Calculated properties

DFT-r2SCAN gives a single W impurity in hydrogenated a-SiC with 42% H (lowest-energy site per supercell, averaged over supercells) (remark: not checked against measurements; the glass is a bond-switching model; an electronic state is unsure) an ε(+/0) − Ev of 0.57 eV. PBEsol on r²SCAN geometries gives an extra Ge atom in silicon-rich hydrogenated amorphous silicon nitride (SiN:H) with 13% H (mean over cells' lowest sites) (remark: not checked against measurements; the glass is a bond-switching model; a charge between them is left out, as it didn't stay on the guest; inside a band) an ε(4+/2+) − Ev of -0.67 eV. DFT-HSE06 predicts that iridium substituting for indium (Ir_In) in tetragonal ordered In₀.₅Al₀.₅P (P-4m2, No. 115) (remark: spin-orbit coupling matters here, and is left out; less sure for a partly filled d or f shell; a charge may not be stable) has an ε(2+/+) − Ev of 0.17 eV, an Ec − ε(2+/+) of 2.09 eV, an ε(-/2-) − Ev of 1.98 eV and an Ec − ε(-/2-) of 0.28 eV. dielectric-dependent range-separated hybrid r²SCAN gives two C atoms substituting for neighbouring S atoms in the same atomic plane of free-standing monolayer 2H-WS₂ (remark: such values missed their lab check) an ε(0/-) − Ev of 1.58 eV, an Ec − ε(0/-) of 1.35 eV and a position of the 0/-1 defect transition level relative to E_vac of -4.85 eV. DD-r²SCAN predicts that a vacancy of N next to interstitial H in beta-Si3N4 (P63/m) (on the N site with 3 Si neighbours at a mean 1.73 Å, net spin 0 μB at charge 0 and 1 μB at charge -1, in a metastable form at charge -1) (remark: one charge is never the lowest (negative U)) has an ε(0/-) − Ev of 5.36 eV and an Ec − ε(0/-) of 1.60 eV. PBEsol on r²SCAN geometries predicts that an extra Ni atom in densified amorphous SiO2 (mean over cells' lowest sites) (remark: not checked against measurements; the glass is a bond-switching model; charge or spin leaves the guest in some cells; an electronic state is unsure; inside a band) has an ε(3+/2+) − Ev of -1.27 eV. DD-RSH-CAM gives tantalum substituting for aluminum (Ta_Al) in normal spinel MgAl₂O₄ (remark: spin-orbit coupling matters here, and is left out; less sure for a partly filled d or f shell; the host's gap may be too wide) an ε(2+/+) − Ev of 5.41 eV, an Ec − ε(2+/+) of 3.82 eV, an ε(+/0) − Ev of 6.57 eV, an Ec − ε(+/0) of 2.67 eV, an ε(0/-) − Ev of 7.62 eV and an Ec − ε(0/-) of 1.61 eV. DD-RSH-CAM + a hydrogenic model with r²SCAN's band mass gives aluminum substituting for zinc (Al_Zn) in sphalerite (ZnS) (remark: this method missed its lab check) an ε(+/0) − Ev of 4.06 eV and an Ec − ε(+/0) of 0.04 eV. Experimentally, ZnS (zinc blende, F-43m) has a defect level below the conduction band of 0.18 eV (single crystal, for Al, donor, heavily doped, carrier density vs temperature). DD-RSH-CAM + a hydrogenic model with r²SCAN's band mass gives interstitial Si in Bi3SbTe6 (R-3m) (an ordered alloy) (remark: a lower state may be missing; spin-orbit coupling matters here, and is left out; this method missed its lab check) an ε(2+/+) − Ev of 0.56 eV, an Ec − ε(2+/+) of 0.00 eV, an ε(+/0) − Ev of 0.56 eV and an Ec − ε(+/0) of 0.00 eV. r²SCAN+rVV10 with HSE06 band edges + a hydrogenic model with r²SCAN's band mass predicts that gold at an interstitial site (Auᵢ) in sphalerite-type CdTe (remark: a lower state may be missing; spin-orbit coupling matters here, and is left out; less sure for a partly filled d or f shell) has an ε(+/0) − Ev of 1.56 eV and an Ec − ε(+/0) of 0.01 eV. DFT-HSE06 gives a zirconium–copper defect pair (Zr_Si–Cuᵢ) in low quartz (SiO₂) (most stable geometry for each charge state) (remark: not checked against measurements) an ε(2+/+) − Ev of 1.46 eV, a pressure coefficient of ε(+2/+1) − EV of 86 meV/GPa and a pressure coefficient of EC − ε(+2/+1) of 19 meV/GPa. HISS predicts that a titanium–nitrogen defect pair (Ti_Hf–Nᵢ) in monoclinic HfO₂ (net magnetization 0 μB (q = -1), 1 μB (q = -2), metastable geometry for q = -1) (remark: one charge is never the lowest (negative U); this method missed its lab check) has an ε(-/2-) − Ev of 4.22 eV and an Ec − ε(-/2-) of 2.35 eV. DD-RSH-CAM predicts that chlorine at an interstitial site (Clᵢ) in zircon-type ZrSiO₄ (remark: a lower state may be missing; a charge may not be stable; the carriers may be the host's own; this method missed its lab check) has an ε(2-/3-) − Ev of 7.79 eV and an Ec − ε(2-/3-) of 0.21 eV. DD-r²SCAN gives phosphorus substituting for aluminum (P_Al) in wurtzite AlN (P6₃mc, No. 186) (total magnetization (μB): 0 for q = 0, 1 for q = -1) (remark: one charge is never the lowest (negative U)) an ε(0/-) − Ev of 5.36 eV and an Ec − ε(0/-) of 1.28 eV. DFT-HSE06 gives Be on C's site next to Si on C's site in C (Fd-3m) (in its lowest form at each charge) an ε(0/-) − Ev of 3.88 eV, a pressure coefficient of ε(0/-1) − EV of 17 meV/GPa and a pressure coefficient of EC − ε(0/-1) of -11 meV/GPa. HISS gives a substitutional oxygen dopant (O_Si) in diamond cubic Si (Fd-3m, No. 227) (total magnetization (μB): 0 for q = 0, 1 for q = -1) (remark: it has rearranged away from the named sites; this method missed its lab check) an ε(0/-) − Ev of 1.02 eV and an Ec − ε(0/-) of 0.40 eV. When Si (Fd-3m) is measured, the defect level above the valence band is 0.41 eV (for O, acceptor, deep level) and the defect level below the conduction band is 0.16 eV (for O, acceptor (-/0), off-centre substitutional site). DD-r²SCAN predicts that B on Be's site next to interstitial H in wurtzite BeO (P63mc) (in its lowest form at each charge) (remark: not checked against measurements) has an ε(0/2-) − Ev of 9.00 eV, a pressure coefficient of ε(0/-2) − EV of 36 meV/GPa and a pressure coefficient of EC − ε(0/-2) of 15 meV/GPa. DFT-r2SCAN gives Ge on Y's site in cubic Y2O3 (Ia-3) (on the Y site with 6 O neighbours at a mean 2.28 Å, net spin 0 μB at charge -1 and 1 μB at charge -2, in a metastable form at charge -1) (remark: this method missed its lab check) an ε(-/2-) − Ev of 4.16 eV and an Ec − ε(-/2-) of 0.51 eV. DD-r²SCAN predicts that nitrogen at an interstitial site (Nᵢ) in alpha-Al₂O₃ (net magnetization 1 μB (q = 0), 0 μB (q = -1), metastable geometry for q = -1) has an ε(0/-) − Ev of 5.02 eV and an Ec − ε(0/-) of 5.13 eV. DFT-r2SCAN gives a bismuth–bismuth defect pair (Bi_Ge–Bi_Ge) in α-Ge (most stable geometry for each charge state) (remark: the pair may not be bound) an ε(2+/0) − Ev of 0.25 eV, a pressure coefficient of ε(+2/0) − EV of -12 meV/GPa and a pressure coefficient of EC − ε(+2/0) of 58 meV/GPa. DFT-HSE06 predicts that F on O's site next to Hf on La's site in hexagonal La2O3 (P-3m1) (in its lowest form at each charge) (remark: not checked against measurements) has an ε(+/-) − Ev of 4.78 eV, a pressure coefficient of ε(+1/-1) − EV of 14 meV/GPa and a pressure coefficient of EC − ε(+1/-1) of -8 meV/GPa. DFT-r2SCAN predicts that a magnesium–hydrogen defect pair (Mg_B–Hᵢ) in c-BN (most stable geometry for each charge state) (remark: not checked against measurements) has an ε(0/2-) − Ev of 4.10 eV, a pressure coefficient of ε(0/-2) − EV of 8 meV/GPa and a pressure coefficient of EC − ε(0/-2) of -5 meV/GPa. r²SCAN+rVV10 with HSE06 band edges + a hydrogenic model with r²SCAN's band mass predicts that lead substituting for indium (Pb_In) in cubic ordered In₀.₇₅Al₀.₂₅As (P-43m, No. 215) (ordered phase of the alloy) (remark: spin-orbit coupling matters here, and is left out; this method missed its lab check) has an ε(+/0) − Ev of 1.03 eV and an Ec − ε(+/0) of 0.00 eV. r²SCAN+rVV10 on r²SCAN geometries predicts that one excess Ir atom in hydrogenated a-SiCN at 21 at.% H (lowest-energy site per supercell, averaged over supercells) (remark: not checked against measurements; the glass is a bond-switching model; the guest binds to a flaw of the glass in some cells; a charge between them is left out, as it didn't stay on the guest) has an ε(+/-) − Ev of 1.63 eV. DD-r²SCAN predicts that an iron–vacancy defect pair (Fe_Ga–V_N) in wurtzite GaN (net magnetization 5 μB (q = +3), 4 μB (q = +2), metastable geometry for q = +2) has an ε(3+/2+) − Ev of 0.48 eV and an Ec − ε(3+/2+) of 3.21 eV. DFT-HSE06 gives interstitial Ar in Si2CN4 (Aea2) (remark: the carriers may be the host's own; a lower state may be missing; a charge may not be stable; the host's gap may be too narrow; this method missed its lab check) an ε(0/2-) − Ev of 4.69 eV, an Ec − ε(0/2-) of 1.09 eV, an ε(2-/4-) − Ev of 5.49 eV and an Ec − ε(2-/4-) of 0.29 eV. DFT-HSE06 predicts that iron at an interstitial site (Feᵢ) in zircon-type HfSiO₄ (remark: a lower state may be missing; less sure for a partly filled d or f shell; the host's gap may be too narrow; this method missed its lab check) has an ε(3+/2+) − Ev of 1.51 eV, an Ec − ε(3+/2+) of 5.74 eV, an ε(2+/+) − Ev of 3.83 eV, an Ec − ε(2+/+) of 3.41 eV, an ε(+/0) − Ev of 5.59 eV and an Ec − ε(+/0) of 1.65 eV. G0W0 from r²SCAN + r²SCAN+rVV10 relaxation energies gives niobium substituting for cadmium (Nb_Cd) in wurtzite CdSe (P6₃mc, No. 186) (remark: spin-orbit coupling matters here, and is left out; less sure for a partly filled d or f shell; a charge may not be stable; an unsure finite-size correction; not converged with the cell's size; not checked against measurements) an ε(3+/2+) − Ev of 0.52 eV. DFT-r2SCAN predicts that cobalt substituting for gallium (Co_Ga) in beta-Ga₂O₃ (C2/m, No. 12) (6-fold O-coordinated Ga site, mean distance 2.00 Å, total magnetic moment 0 μB for q = 0 and 1 μB for q = -1, metastable configuration for q = -1) (remark: the spin is unsure; a lower electronic state was found; this method missed its lab check) has an ε(0/-) − Ev of 2.88 eV and an Ec − ε(0/-) of 0.14 eV. DFT-HSE06 predicts that aluminum substituting for titanium (Al_Ti) in tetragonal SrTiO₃ (I4/mcm, No. 140) (total magnetization (μB): 1 for q = 0, 0 for q = -1) (remark: one charge is never the lowest (negative U); depends on the cell's size; the host itself traps this carrier about as well; may include a distortion of the host itself) has an ε(0/-) − Ev of 0.31 eV and an Ec − ε(0/-) of 3.04 eV. DFT-r2SCAN gives C on O's site in HfZrO4 (Pc) (on the O site with 2 Hf + 2 Zr neighbours at a mean 2.19 Å, net spin 0 μB at charge +2 and 1 μB at charge +1, in a metastable form at charge +2) (remark: one charge is never the lowest (negative U); this method missed its lab check) an ε(2+/+) − Ev of 1.94 eV and an Ec − ε(2+/+) of 2.52 eV. HSE06 on r²SCAN geometries predicts that Pd_i in amorphous HfO₂ (lowest-energy site per supercell, averaged over supercells) (remark: not checked against measurements; a learned potential made the glass; an electronic state is unsure) has an ε(0/-) − Ev of 4.66 eV.